First-principles data

At the ωB97M-V/SMD//B3LYP-D4 level, neutral aqueous hydrolysis of Y(OH)F(H2O)–OY(OH)2(H2O) (a cluster mimicking Y2O3) at the Y–O bond (pure-water hydrolysis, 3 explicit water molecules added) (remark: this method missed its lab check; the metal has fewer neighbors than in many solids, so may react far more easily than its film; the metal may hold too few waters; ωB97M-V's barriers on metals are below measured ones; forms with a further bridge, which can be much lower, were left out) shows a Gibbs energy of activation at 25 °C taken as the largest increase from the reactants or any preceding minimum of 36.6 kJ/mol and a log10 of the per-bond transition state theory rate in s⁻¹ at 25 °C in pure H2O of 6.4.